First-principles data

compound; symmetry; system; method; remark; result
CoRu₂Sc₃; -; (110) surface slab, slab thickness ca. 9 Å, Miller indices {110} in the underlying cubic lattice, Rh substitution at the outermost Co positions; BEEF-vdW; -; average DOS within approximately ±0.2 eV of the Fermi level 0.886 states/eV per atom
CuPd₃Ba₃; -; (001) surface slab, ~15 Å thick, indexed on the ordered crystal's axes; vdW-DF-cx; -; average DOS within approximately ±0.2 eV of the Fermi level 0.331 states/eV per atom
Ag₈Au(100) slab; I4/mmm, No. 139; d_slab = 17.2 Å; HSE06; -; average DOS within approximately ±0.2 eV of the Fermi level 0.283 states/eV per atom
Sr2GeAsSb; P-1; -; r2SCAN; -; average DOS within approximately ±0.2 eV of the Fermi level 0.116 states/eV per atom
MoRh3Zn2; P4/mmm; (110) surface, 8.0 Å film; HSE06; -; average DOS within approximately ±0.2 eV of the Fermi level 0.417 states/eV per atom
Mn₂VNb(110) slab; P4/mmm, No. 123; d_slab = 4.1 Å; r2SCAN; doubtful; "average DOS within approximately ±0.2 eV of the Fermi level 0.874 states/eV per atom; spin polarisation near the Fermi level -22.15 %; largest local magnetic moment (spin contribution) 3.106 μ_B"
ZnZr₄Sb(101) slab; P4/mcc, No. 124; d_slab = 8.6 Å; r2SCAN; -; average DOS within approximately ±0.2 eV of the Fermi level 0.989 states/eV per atom
AuScBa(101) slab; P4/nmm, No. 129; d_slab = 12.1 Å; r²SCAN+SOC; -; average DOS within approximately ±0.2 eV of the Fermi level 1.298 states/eV per atom
CuRhSe₄(100) slab; P2/m, No. 10; d_slab = 14.4 Å; r²SCAN+SOC; -; average DOS within approximately ±0.2 eV of the Fermi level 0.523 states/eV per atom
Ta5Mo4Co; P4/mmm; (110) surface, 4.5 Å film; HSE06; doubtful; average DOS within approximately ±0.2 eV of the Fermi level 0.841 states/eV per atom
Al₈Rh(100) slab; I4/mmm, No. 139; d_slab = 12.6 Å; r2SCAN; -; average DOS within approximately ±0.2 eV of the Fermi level 0.426 states/eV per atom
PdSbF₆(001) slab; Fm3̄m, No. 225; d_slab = 12.5 Å; HISS; -; average DOS within approximately ±0.2 eV of the Fermi level 0.368 states/eV per atom